DFT results

Within r²SCAN, Ga3Cu2Mg (P4mm) is found to have a net magnetic moment of 0.00 μB/atom.
Within B3LYP, Ti8NiPb7O24 (Pm) (remark: the magnetic order is undecided) is found to have a net magnetic moment of 0.05 μB/atom.
Within rev-vdW-DF2, Pb2InI5 (I4/mcm) is found to have a net magnetic moment of 0.00 μB/atom.
HfTiGe4 (Amm2) was studied in r²SCAN, where its net magnetic moment equals 0.00 μB/atom.